| compound | space group | case | theory | remark | result |
|---|---|---|---|---|---|
| (V_O + N) near the interface of β-Ga2O3(-201) with overlying amorphous Al2O3 | - | z = 0.7 Å into amorphous Al2O3, with z = 0 at interface 2 | DFT-HSE06 | one site in one model; this method missed its lab check | 14N isotropic hyperfine interaction at the main spin-bearing atom, charge state +2 34.9 MHz |
| MgO | Fm-3m | Sc on Mg's site next to Sc on Mg's site, charge +1, spin 1/2, about D2h symmetry, nucleus: O with 6 Mg at 2.09 to 2.10 Å, 4.71 Å from the atom with the most spin, mean of 2 alike | DFT-HSE06 | - | isotropic hyperfine interaction with the oxygen-17 nucleus -2.04 MHz; ¹⁷O dipolar hyperfine coupling T (A∥ = a_iso + 2T) -0.26 MHz; e²qQ/h for ¹⁷O 0.30 MHz; quadrupolar asymmetry parameter ηQ 0.12; spin density integrated over the atom's Voronoi cell 0.002 electrons; p-orbital spin population in the atom's PAW sphere 0.001 electrons |
| t-HfO2 | - | Er_Hf center | DD-RSH-CAM | set by a bond between the host's own atoms, which hardly bind the guest; this method missed its lab check; 4f levels left out | (1−/1+) defect level above the top of the valence band 2.16 eV; (1−/1+) defect level below the bottom of the conduction band 5.19 eV |
| O vacancy with 2 neighboring O replaced by 2 N, near the a-Al2O3/a-InGaZnO4 interface | - | z = 2.4 Å into amorphous InGaZnO4, with z = 0 at interface 1 | HISS | one site in one model; involves a charge at which two N have bonded as N2 or its anion; the defect moves or rebonds away from this site; includes a wider rearrangement of the stack; an unsure charge correction; the same calculation in HSE06 missed its lab check | E(+6/+5) − EV, with EV of amorphous InGaZnO4 1.61 eV |
| cristobalite-like GeSe2 | I-42d | Pt_Ge center | DD-RSH-CAM | a lower state may be missing | PL band width W(300 K) for electron capture by the 0 state 0.29 eV |
| clean C54-TiSi2(001) | - | C atom (bonded to 3 H and C; 2.7 Å above the adsorbate-free surface's top heavy atom) of intact adsorbed W(NtBu)2(NMe2)2, adsorbate coverage of 0.64 per nm² | PBEsol ΔSCF on r²SCAN+rVV10 geometries | its lab check passed, but had no case like this; the thin slab distorts; the surface is metastable, as it has a lower form; partly dissociated, with a bond stretched by over 18%; a bond of the surface opens | C 1s binding energy (referenced to the Fermi level, calibrated to one measured line) 284.91 eV |
| formation of Nb(N(CH3)2)(CH3O)4 and SiH3OCH3 from Nb(CH3O)5 and SiH3N(CH3)2 by gas-phase ligand exchange | - | - | transition-state theory with Eckart tunneling on ωB97M-V//ωB97X-D3(BJ) | not checked against measurements; overstated, as the saddle lies below the reactants | log10 of the reaction efficiency k/k_coll at 100 °C in the high-pressure limit -6.3; log10 of the reaction efficiency k/k_coll at 200 °C in the high-pressure limit -6.5; log10 of the reaction efficiency k/k_coll at 300 °C in the high-pressure limit -6.7; log10 of the reaction efficiency k/k_coll at 400 °C in the high-pressure limit -6.7 |
| amorphous indium gallium zinc oxide with an atomic ratio of In:Ga:Zn = 2:1:2 | - | Ga atom (bonded to 4 O; 3.69 Å from the defect) at an O vacancy with one H 3.2 Å away (charge -1; as H on metal; the missing O was bonded to 1 In, 1 Ga and 2 Zn; the metals nearest to the vacant site are Ga at 1.5 Å, In at 1.9 Å, Zn at 2.2 Å, In at 3.0 Å and In at 3.6 Å) | LAK on r²SCAN geometries | such values missed their lab check; a learned potential made the glass; metals trap two of the electrons, and in HSE06 such forms are almost never as stable as charge +1 | ⁷¹Ga quadrupole coupling constant (C_Q) 12.5 MHz |
| Ge(100)-(2×1), with one F on each dimer atom | - | etch step (*Ge)2(*GeF)GeF + H2O(g) → (*Ge)2(*GeF)Ge(OH) + HF(g) (H2O replacing F), 1.28 nm² cell | r²SCAN+rVV10 | - | Ge-O distance at the transition state (a bond that the reaction forms) 1.98 Å; F-H distance at the transition state (a bond that the reaction forms) 1.49 Å; oxygen–hydrogen separation in the transition state for the bond that breaks 1.03 angstrom; germanium–fluorine separation in the transition state for the bond that breaks 2.26 angstrom |
| SiO2 on 4H-SiC(11-20) | - | Si atom (bonded to 3 O at 1.61 to 1.63 Å and 1 Si at 2.49 Å; 1.4 Å from the defect's centre; 4.6 Å into the amorphous SiO2 from the interface) at an O vacancy (charge 0; 3.9 Å into the amorphous SiO2 from the interface) in a stack | HSE06 ΔSCF | atoms' shifts narrowly missed their lab check; one small model of the interface; the frozen core made Si's shifts 12% too large in test molecules; includes this model's interface dipole | Si 2p XPS chemical shift from the mean binding energy in the defect-free 4H-SiC interior 1.86 eV |
| Ru2Al3 | I4/mmm | - | PBEsol on rescaled r²SCAN geometries | not checked against measurements | area-normalized bulk ballistic conductance G_bal/A along [1-1-1] at room temperature 0.331 ×10¹⁵ S/m² |
| gaseous W(CO)5(NMe3) | - | name: pentacarbonyl(trimethylamine)tungsten | ωB97M-V//ωB97X-D3(BJ) | not checked against measurements | vertical electron affinity 0.23 eV; EA_adiab 0.66 eV; VDE of the anion 1.08 eV |
| α-cristobalite SiO2(101) slab bearing 4.9 single silanols (≡Si-OH) per square nanometer of surface | - | band of the antisymmetric Mo-Cl stretch of Cl bonded to Mo (one mode per cell) at the reacting site after the step O-MoCl4* + N2H4 → O-MoCl3(NHNH2)* + HCl (earlier: MoCl5 binds at O-H and loses Cl as HCl), A_cell = 1.6 nm² | DFT-PBEsol | such values missed their lab check in r2SCAN+rVV10; the product may have lower forms | harmonic frequency 431 cm⁻¹ |
| OH-terminated α-Al2O3(0001) with terminal and bridging OH densities of 5.1 and 5.1 nm⁻², respectively | - | C atom (bonded to 3 H and O) of intact adsorbed MeOH, adsorbate coverage of 0.73 per nm² | r²SCAN on r²SCAN+rVV10 geometries | a bond of the surface opens | net Bader charge of the carbon atom in the ground state 0.39 e; final-state Bader charge of C, including the core-hole charge -0.60 e; adsorbate's uptake of Bader electrons in response to core ionisation (overstates the charge transfer) 0.13 |
| parallel bilayer of H-WTe2 on GaS in AbbA CaC stacking | - | stacking order: bottom → top, anions: uppercase, in-plane lattices: strained to match | HSE06 on r²SCAN+rVV10 geometries | not checked against measurements | calculated bandgap 1.41 eV |
| bare Mo(110) surface | - | C atom (bonded to 2 H and 2 C; C-C 1.52 to 1.53 Å) of intact adsorbed BuPO3H2, adsorbate coverage of 0.65 per nm² | PBEsol ΔSCF on r²SCAN+rVV10 geometries | not checked against measurements | core-level C 1s binding-energy shift (relative to C bonded to 2 H and 2 C in gaseous BuPO3H2, 1.52 and 1.52 Å from its heavy neighbours, after adding the adsorbate-free surface's work function) -1.15 eV |